First-principles data

| Crystal | Space group | System | Method | Remark | Result |
|---|---|---|---|---|---|
| V2Se5 | P21/m, #11 | - | r²SCAN+D3(BJ) | - | lowest optical phonon at the zone centre (negative if imaginary) -105.6 cm⁻¹ |
| NiRh2ScB | P4/mmm, #123 | - | MS0 | - | volume 13 Å³ per atom |
| NbW2 | Cmcm, #63 | under biaxial strain of -1.2% in the (100) plane | LDA | - | volume 16 Å³ per atom |
| VW3CN | Imm2, #44 | - | r²SCAN | - | density 14.80 g/cm³; mean distance to the nearest neighbour 2.071 Å; lattice constant a 4.216 Å; lattice constant b 4.250 Å; lattice constant c 7.869 Å; mean distance from the W site to its 3 nearest neighbours 2.113 Å |
| SnCoMn2 | F-43m, #216 | under biaxial strain of +1% in the (111) plane | AM05 | doubtful: the run may have ended in a false, metastable or unconverged electronic or spin state | spin polarisation near the Fermi level -59.36 %; largest spin moment on one atom 3.304 μB |
| SrInZn2Ga | Imm2 | - | HISS | - | density of states within about 0.2 eV of the Fermi level 0.311 states/eV per atom |
| VAg3Se4 | P-43m, #215 | - | PBEsol | - | hole mass (harmonic mean over directions) 0.566 m_e; shear modulus (Hill average) 9.96 GPa; Young's modulus (Hill average) 26.48 GPa; elastic constant C11 48.41 GPa; elastic constant C12 14.68 GPa |
| Cu3Ba | R-3m, #166 | - | r²SCAN | - | resistivity times mean free path, ρλ (along c) 40.87 10⁻¹⁶ Ω m² |
| ZnBe2HgS2Se2 | Cmm2, #35 | - | GW (G0W0@PBEsol) | - | computed band gap 2.3 eV |
| CeTeCl | P4/nmm, #129 | - | SevenNet-l3i5 (machine-learned potential) | - | volume 28 Å³ per atom |
| HfTiCAs | P-6m2, #187 | - | r²SCAN-L | - | volume 15 Å³ per atom |
| Lu2SrS2H4 | I4/mmm, #139 | - | PBEsol | without LO-TO splitting | top optical phonon 1099 cm⁻¹ |
| PbSi7 | R3, #146 | - | PET-OMAD-S (machine-learned potential) | without LO-TO splitting | top optical phonon 463 cm⁻¹ |
| CoNi4 | Immm | - | SCAN | - | density of states within about 0.2 eV of the Fermi level 1.017 states/eV per atom; spin polarisation near the Fermi level -72.60 %; largest spin moment on one atom 1.966 μB |
| SrScZn2Ga2 | P-3m1 | - | r²SCAN+rVV10 | - | density of states within about 0.2 eV of the Fermi level 0.374 states/eV per atom |
| Ga2InScN4 | C2/m, #12 | at the lattice parameters of ScInAl2N4 | HSE06 | - | computed band gap 3.0 eV |
| YPtP | P-6m2 | - | LDA | - | density of states within about 0.2 eV of the Fermi level 0.389 states/eV per atom; mean Fermi velocity 5.330 10⁵ m/s |
| Rh3Zn2Sb | P-3m1 | +3% uniaxial strain along [11-20] | HSE06 | doubtful | energy relative to the unstrained cell 8.599 meV/atom |
| InRhCuHf | F-43m, #216 | - | WC | without LO-TO splitting | top optical phonon 177 cm⁻¹ |
| AlGa2In3N6 | P3m1, #156 | - | PBEsol | - | elastic Debye temperature 473.3 K |
| SrTiF6 (strontium hexafluorotitanate) | R-3m, #166 | biaxially strained by -2.25% in the (0001) plane, cell otherwise fixed | SOGGA | - | computed band gap 4.3 eV |
| CdZnBa2 | P4/mmm, #123 | - | PBEsol | - | density of states within about 0.2 eV of the Fermi level 0.723 states/eV per atom; mean Fermi velocity 5.654 10⁵ m/s; shear modulus (Hill average) 16.70 GPa; Young's modulus (Hill average) 40.74 GPa; elastic constant C11 48.84 GPa; elastic constant C12 7.70 GPa |
| Cd5STe4 | R3m | +1.6% uniaxial strain along [1-100] | Stillinger-Weber (force field) | without LO-TO splitting | top optical phonon 329 cm⁻¹ |
| NiCaGe | P4/nmm, #129 | - | r²SCAN | - | density of states within about 0.2 eV of the Fermi level 0.690 states/eV per atom; Drude plasma energy (mean over directions) 4.227 eV; Drude plasma energy (in the basal plane) 4.790 eV; Drude plasma energy (along c) 2.777 eV; resistivity times mean free path, ρλ (mean over directions) 12.04 10⁻¹⁶ Ω m²; resistivity times mean free path, ρλ (in the basal plane) 9.332 10⁻¹⁶ Ω m² |
| VFeAg2S4 | Amm2, #38 | - | vdW-DF-C09 | not the ground state; doubtful: it includes the strain energy of another functional's geometry | energy of formation -0.4 eV per atom |
| Al3MoY2 | R-3m, #166 | at the lattice parameters of Sc2MoAl3 | optB88-vdW | - | density of states within about 0.2 eV of the Fermi level 0.694 states/eV per atom |
| Mg3PBr3 | Pm | - | vdW-DF2 | - | lowest optical phonon at the zone centre (negative if imaginary) 38.48 cm⁻¹ |
| Fr4K2IBr5 | Cm | - | r²SCAN | - | highest zone-centre vibration of the computed cell 122.2 cm⁻¹; energy of mixing from Fr2KI3 and Fr2KBr3 in the P-3m1 structure 2.882 meV/atom |
| Fe2Ge | P63/mmc, #194 | - | PET-OMat-S (machine-learned potential) | without LO-TO splitting | top optical phonon 266 cm⁻¹ |
| Sr4GeS5 | I4/mmm, #139 | - | PET-OMAD-S (machine-learned potential) | - | lowest optical phonon at the zone centre (negative if imaginary) -168.1 cm⁻¹ |
| GeC7 | P-43m | - | RPA@r²SCAN | - | energy of formation 0.7 eV per atom |
| ZnLiBa4 | P4/mmm, #123 | - | PBEsol | - | elastic constant C33 18.76 GPa; elastic constant C44 10.02 GPa; Drude plasma energy (mean over directions) 2.581 eV; Drude plasma energy (in the basal plane) 2.927 eV; Drude plasma energy (along c) 1.687 eV; resistivity times mean free path, ρλ (mean over directions) 25.23 10⁻¹⁶ Ω m² |